First-principles data

compound & symmetry & system & theory & remark & result \\
\hline
amorphous In-Ga-Zn-O (In:Ga:Zn = 5:1:3) & - & In atom (with a share of the trapped electrons; neighbours O at 2.16, 2.18, 2.23 and 2.28 Å; nearest metal Ga at 2.86 Å; 2.08 Å from the defect) at an O vacancy holding one H (charge -1; as H on metal; the missing O was bonded to 2 In, 1 Ga and 1 Zn; nearest metals Ga at 1.8 Å, In at 2.1 Å, In at 2.2 Å, Zn at 2.2 Å and In at 3.5 Å) & LAK ΔSCF on r²SCAN geometries & not checked against measurements; a learned potential made the glass; it may ionize in a larger cell; metals trap two of the electrons, and in HSE06 such forms are almost never as stable as charge +1; without the cell's charged background, about 0.2 eV higher per unit of positive charge & indium 3d core-level binding energy minus its mean value in the film without defects -0.56 eV \\
ordered Hf₀.₅Zr₀.₅O₂ & Pc & F(O)-Sc(Hf) associate, polar orthorhombic phase, Hf and Zr in alternate (001) planes, charge -1, spin 1/2, on the O site with 2 Hf and 1 Zr at a mean 2.11 Å, about C1 symmetry, nucleus: Zr with 7 O at 2.06 to 2.26 Å, 3.52 Å from the atom with the most spin & HSE06 & not checked against measurements & quadrupole interaction constant eQV_zz/h for zirconium-91 -21.4 MHz; electric field gradient asymmetry parameter 0.63 \\
zirconium (Zr) & P6₃/mmc & tensile loading in the [21̄1̄0] direction, uniaxial stress state & GGA-PBEsol & - & true tensile stress at 1% strain 0.97 GPa; true tensile stress at 2.5% strain 2.14 GPa; true tensile stress at 3.1% strain 2.45 GPa; true tensile stress at 3.8% strain 2.62 GPa; true tensile stress at 4.4% strain 2.60 GPa; true tensile stress at 5% strain 2.39 GPa \\
amorphous ZrO2 & - & reaction Zr-O + HBr → Zr-Br + H-O of one molecule with one Zr-O bond, at one 2.18 Å bond picked as typical, with the attacked Zr bonded to 7 O, and the leaving O to 3 Zr at angles of 102° and 103° to the bond, in the product & r²SCAN+rVV10 & a learned potential made the glass; other bonds change too; the attacked bond doesn't fully break & distance between the attacked Zr and the leaving O 2.34 Å; distance from the molecule-derived Br to the attacked Zr site 2.97 Å; distance between the attacking molecule's bromine and the transferring hydrogen 4.24 Å; O···H distance (leaving atom to transferred atom) 0.97 Å \\
Pt_3 cluster supported on a MoSe₂ monolayer & - & most stable structure located, not reacted with the substrate & rev-vdW-DF2 & the same calculation in r2SCAN+rVV10 missed its lab check & energy released per atom when isolated adatoms aggregate into the cluster (positive if exothermic) 0.58 eV; energy required to detach a single atom from the cluster onto the bare surface as an isolated adatom 1.47 eV; energy per atom relative to the bulk metal 2.38 eV \\
the aqueous cleavage of the Si-Si bond of SiF3-SiF3 (a cluster model of silicon) by OH⁻ & - & 3 further explicit waters, etchant at 1 mol/L, associative path & PBE0-D3(BJ)/SMD//B3LYP-D4 & this method missed its lab check; in ωB97M-V/SMD it lies below a neighboring minimum, so is no barrier from that side & Gibbs energy of the fourth transition state relative to the separated reactants (Si-O forms and 2 H transfers, 25 °C) -90.2 kJ/mol \\
[Sn(C₂H₇NO)(OH)(H₂O)]⁺ dissolved in water & - & distorted seesaw, singlet, ligand bound by 1 alcohol OH and 1 amine N, protonated at coordinated alcohol O; ligand, in any protonation state: ethanolamine & ωB97M-V/SMD//B3LYP-D4 with no outer waters & - & Sn IAO atomic charge 1.09 e; intrinsic atomic orbital charge on the ethanolamine ligand 0.39 e; sum of IAO atomic charges over the coordinated water molecule 0.12 e; q_IAO(OH ligand) -0.60 e; IAO partial charge of the most positively charged hydrogen atom 0.428 e \\
zinc oxide (ZnO) & - & point defect Cr(Zn), defect charge +2, spin moment 2 μB, concentration 1·10²⁰ cm⁻³, neglecting scattering by free electrons and holes & HSE06 (partly with r²SCAN force constants) + T-matrix and Boltzmann transport & the same calculation in r2SCAN missed its lab check on dopants that give free carriers; the defect's scattering is probably a little low; leaves out scattering by the defect's spin or reorientation & in-plane (⊥ c) lattice thermal conductivity at room temperature 40.6 W/m·K; c-axis lattice thermal conductivity κL at room temperature 40.6 W/m·K \\